Computed values

With DFT (r2SCAN), we obtain for a (102̄) slab of Y₄Zr₃O₁₂ in P1, #1 (2 O termination above 4 O and, on the other side, 3 O termination above 2 O) an average surface energy of 1.02 J/m2, an occupied surface-state energy referenced to the valence band top of 0.49 eV, an E_CBM − ESS (lowest unoccupied surface state) of 0.35 eV and a mean direction-averaged surface stress (tensile positive) of 2.5 N/m. Calculations on a (111) slab of B1 LaAs (half a layer of As termination above La) with r2SCAN+rVV10 yield a work function Φ of 4.9 eV. With DFT (r2SCAN), we obtain for a Mg–Y defect pair (MgZr–YZr) in monoclinic ZrO₂ in P2₁/c, #14 a lowest obtained energy ΔE_min at 4.56 Å defect spacing and charge -3, measured from the closest-pair configuration of -0.03 eV. Calculations on the (001) surface of Ca2InNbO6 in P21/c (ending in Ca2O2 over 2 O, from the bulk band edges) with hybrid DFT (HSE06) yield a VBM depth below vacuum of 5.8 eV. With hybrid DFT (HSE06), we obtain for an Al–P defect pair (AlSi–PC) in 4H-SiC in P6₃mc, #186 (remark: shallow levels aren't counted) an energetically favoured charge state throughout the gap of 0 e. Calculations on Pb₂Ti₃O₈ in C2/m, #12 with r2SCAN+rVV10 yield a computed monolayer bandgap Eg of 2.97 eV, a computed lowest single-layer direct bandgap of 3.01 eV and a computed monolayer bandgap with SOC of 2.93 eV. With hybrid DFT (HSE06), we obtain for a (100) slab of Ge₃N₄ in I4̄3d, #220 (half a layer of N termination above Ge, from the bulk band edges) an electron affinity of 3.3 eV. Calculations on a neutral W vacancy in Sc2WO6 in P42/mnm (W-rich) with DFT (r2SCAN) yield a formation energy before geometry optimization of 19.70 eV and a change in total magnetic moment of 2 μB. With r2SCAN with HSE06 band edges, we obtain for B on the S site (BS) in NaBS₂ in R3̄c, #167 (site 18e at 0.88 0 0.25, in the growth that favours it most) a defect formation energy at mid-gap of 2.77 eV. Calculations on Cl on the O site (ClO) in inverse spinel Zn₂SnO₄ in Imma, #74 (site 8h at 0 0.02 0.23) with r2SCAN with HSE06 band edges yield a (1+/0) donor level above the valence band of 2.79 eV and a (1+/0) donor level below the conduction band of 0.03 eV. With DFT (r2SCAN), we obtain for a (101) slab of YNi₂Si₂ in I4/mmm, #139 (Ni termination above Si) a work function Φ of 4.9 eV. With r2SCAN with HSE06 band edges, we obtain for Ga on the Ti site (GaTi) in LiTiF₅ in C2/c, #15 (in the growth that favours it most) (remark: further charges may be stable) a ΔEf(q = +1) with the Fermi energy at the VBM of 1.22 eV, a ΔEf(q = 0) with the Fermi energy at the VBM of 0.74 eV and a ΔEf(q = -1) with the Fermi energy at the VBM of 3.99 eV.